First-principles data

Cu15InZn4 in No. 123 by DFT-r2SCAN => electrons per atom (filled shells, In 5p) 2.8, band centre from the Fermi level (filled shells, In 5p) -4.06 eV
B2Ir3Pr in No. 191 by DFT-r2SCAN => electrons per atom (filled shells, Pr 5d) 2.2, band centre from the Fermi level (filled shells, Pr 5d) -3.35 eV, electrons per atom (filled shells, Ir 5d) 7.8, band centre from the Fermi level (filled shells, Ir 5d) -3.67 eV, electrons per atom (filled shells, B 2p) 2.5, band centre from the Fermi level (filled shells, B 2p) -4.97 eV
C5H6N6S4 in No. 2 by r2SCAN+rVV10 => electrons per atom (filled shells, C 2p) 2.3, band centre from the valence band top (filled shells, C 2p) -6.00 eV, electrons per atom (filled shells, H 1s) 0.5, band centre from the valence band top (filled shells, H 1s) -7.48 eV, electrons per atom (filled shells, N 2p) 3.6, band centre from the valence band top (filled shells, N 2p) -4.98 eV
tetragonal CaO3Ti by DFT-r2SCAN => electrons per atom (filled shells, Ti 3d) 2.0, band centre from the valence band top (filled shells, Ti 3d) -3.23 eV, electrons per atom (filled shells, O 2p) 5.1, band centre from the valence band top (filled shells, O 2p) -2.14 eV